Computed values

manganocolumbite (MnNb2O6), double counting: following, bands: r2scan, kelvin: 600 by r2SCAN+DMFT at 600 K with no U on the anions => minimum of the magnetic-ion character at the VBM and at the CBM (DMFT, 0 if gapless or if the gap is set by a wide band) 2 %